DFT results

| Compound | Case | Method | Remark | Specific resistance of one spin channel alone (spin up) [fΩ m²] | Specific resistance of one spin channel alone (spin down) [fΩ m²] |
|---|---|---|---|---|---|
| Ru-doped Σ5 (210)[001] symmetric tilt grain boundary in fcc Cu | substitutional at Cu site, 7.0 solute atoms/nm² | LDA + Landauer transport | the same calculation in r2SCAN missed its lab check on pure metals' clean boundaries; what a magnetic solute adds depends strongly on the functional; the functionals differ on the solute's moment; may not be converged; its magnetic state is unsure | 1.47 | 1.57 |
| Co substituting for Ru at the Σ3 (112)[1-10] symmetric tilt grain boundary in CsCl-type RuAl | 4.59 solute atoms per nm² | PBEsol + Landauer transport | the same calculation in r2SCAN missed its lab check on pure metals' clean boundaries; the solute changed the boundary's structure; what a magnetic solute adds depends strongly on the functional; may not be converged | 2.60 | 1.77 |
| Co solute at the (20-21)[1-210] STGB in hcp Ru | substitutional at Ru site, 4.18 solute atoms/nm² | PBEsol + Landauer transport | the same calculation in r2SCAN missed its lab check on pure metals' clean boundaries; what a magnetic solute adds depends strongly on the functional; the functionals differ on the solute's moment; may not be converged; its magnetic state is unsure | 1.13 | 1.13 |
| hcp-Ti (31-41) twin GB | - | LDA + Landauer transport | the same calculation in r2SCAN missed its lab check; may depend on the cell's size; its magnetic state is unsure | 5.23 | 5.23 |